First-principles data

r2SCAN with HSE06 band edges predicts that an O-site vacancy in Ca4P6O19 [P-1] (Wyck. 2i, x/a = 0.18, y/b = 0.97, z/c = 0.44) (remark: further charges may be stable) has an emission linewidth at 300 K for electron capture by the +1 charge state of 0.96 eV. r2SCAN+rVV10 with HSE06 band edges predicts that Li on Hg's site in CsLiHgS2 [Cmme] has an emission linewidth at 300 K for electron capture by the 0 charge state of 0.43 eV. r2SCAN with HSE06 band edges predicts that Zn on Ag's site in AgZnAlF6 [P-31c] has a spectral width of the emission at T = 300 K (h⁺ capture, initial q = 0) of 0.80 eV. r2SCAN with HSE06 band edges gives a Cr substitutional on Cu in Y3CuGeSe7 [P63] (remark: further charges may be stable) a spectral width of the emission at T = 300 K (h⁺ capture, initial q = +1) of 0.40 eV.